AlSBr (R3m)
functional: PET-OMAD-S+D3(BJ) (machine-learned potential)
total-energy difference E − E_P21/m: -2.04 meV atom⁻¹